DFT results

crystal, symmetry, case, functional, remark, CBM effective mass [m0], experiment
B7NP6, I-4m2, -, DFT (r2SCAN), -, 0.34, -
PtSnZrS6, P3m1, -, r²SCAN+D3(BJ), -, 0.59, -
SrGeN2O8, C2/m, -, DFT (PBEsol), -, 0.64, -
MnH12TeO9, R3, 3 GPa, TPSS, -, 1.99, -
C26H8Br2F14N2O4, P-1, at 2 GPa, r²SCAN+D3(BJ), doubtful: two programs disagree under rVV10, 2.17, -
rhombohedral TaBiBa2O6, -, [11-20] axis strained uniaxially by -2.4%, DFT (PBEsol), "doubtful: the cells may differ in a second way, such as a distortion that only some of them made, so their differences needn't come from the stated change", 0.47, -
V2TiBaO8, P-3m1, -, DFT (PBEsol), -, 1.03, -
C8H12S4, P-1, -, optB86b-vdW, doubtful, 2.70, -
layered perovskite strontium pyroniobate, Cmc21, [001] axis strained uniaxially by -1.6%, DFT (r2SCAN), -, 0.99, -
C13H10N4S5, C2, -, rVV10, doubtful, 2.33, -
Mg4SrO5, C2/m, -, DFT (r2SCAN), -, 0.39, -
K5AuO2Se, P4/mmm, -, DFT (r2SCAN), -, 0.92, -
VRbCl6, C2/m, -, DFT (r2SCAN), doubtful, 2.31, -
SnHf2SSe5, P3m1, +2% equibiaxial strain in (0001), r²SCAN+rVV10, -, 0.47, -
Ga6InP3As4, R3m, +2% equibiaxial strain in (0001), DFT (r2SCAN), -, 0.12, -
GaBN2, Aem2, -, DFT (LDA), doubtful, 0.67, -
Zn5CdSSe5, P3m1, "under uniaxial strain of -2.4% in the [11-20] direction, other dimensions fixed", DFT (PBEsol), -, 0.10, -
ZnS, P63mc, +1.5% uniaxial strain along [1-100], DFT (PBEsol), -, 0.17, unstrained ZnS (phase not stated): electron mass 0.28 m_e (at Γ)
Mg4CsN2As, P4/mmm, -, DFT (r2SCAN), -, 0.21, -
NiPtO4, P-3m1, -2% uniaxial strain along [0001], hybrid DFT (HSE06), -, 1.10, -
C6H12N2PdS4, P-1, 6 GPa, r²SCAN+rVV10, doubtful, 2.07, -
SnTeSe4, C2/m, -, HSE03, -, 0.30, -
cobalt phosphosulphide, Pca21, -, DFT (LDA), doubtful, 2.91, -
ZrNiLa2O6, R-3, -, DFT (PBEsol), not the ground state; doubtful, 1.24, -
dibarium silicate, P21/m, -2.4% equibiaxial strain in (100), DFT (r2SCAN), doubtful, 1.13, -
S, Cmcm, at 3 GPa, HSE06+D3, -, 0.25, -
ZnSnPb2S4, Pm, 4 GPa, DFT (PBEsol), -, 0.40, -
Rh3Li2NaS6, R-3, -, mTASK, -, 0.67, -
potassium hexafluoroantimonate(V), Fm-3m, "under uniaxial strain of +1.5% in the [001] direction, other dimensions fixed", DFT (LDA), -, 0.92, -
Ag5Se2Cl, C2/m, +0.8% equibiaxial strain in (001), DFT (r2SCAN), -, 0.24, -
BiCs4PO5, Cm, -, DFT (r2SCAN), -, 0.95, -
corundum-type Ta2Mg4O9, P-3c1, 6 GPa, DFT (r2SCAN), -, 1.25, -